Calculated properties

Formula  Theory  Remark  Result
CH<sub>2</sub>CHCHCHO* → CH<sub>2</sub>CHCHCO* + H* on Rh(111)  harmonic transition-state theory on rev-vdW-DF2  this method missed its lab check on barriers  log10 of the forward rate coefficient in s⁻¹ at 200 °C 10.8; log10 of the forward rate coefficient in s⁻¹ at 300 °C 11.1; log10 of the forward rate coefficient in s⁻¹ at 400 °C 11.4; log10 of the site-normalized backward rate constant in s⁻¹ at unit coverages, 300 °C 7.6
BH<sub>2</sub>Cl* → BH<sub>2</sub>* + Cl* on Mo(111)  harmonic transition-state theory on optB88-vdW//rev-vdW-DF2  the same calculation in rev-vdW-DF2 missed its lab check on barriers  log10 of the forward rate coefficient in s⁻¹ at 200 °C 12.6; log10 of the forward rate coefficient in s⁻¹ at 300 °C 12.7; log10 of the forward rate coefficient in s⁻¹ at 400 °C 12.7; log10 of the site-normalized backward rate constant in s⁻¹ at unit coverages, 300 °C 2.9; log₁₀ of the surface reaction probability per collision from the gas phase at 300 °C 0.0
CH<sub>2</sub>C(O)O* → CHC(O)O* + H* on Ru(10-11)  harmonic transition-state theory on optB88-vdW//rev-vdW-DF2  the same calculation in rev-vdW-DF2 missed its lab check on barriers  log10 of the forward rate coefficient in s⁻¹ at 200 °C 6.8; log10 of the forward rate coefficient in s⁻¹ at 300 °C 8.0; log10 of the forward rate coefficient in s⁻¹ at 400 °C 8.9; log10 of the site-normalized backward rate constant in s⁻¹ at unit coverages, 300 °C 7.5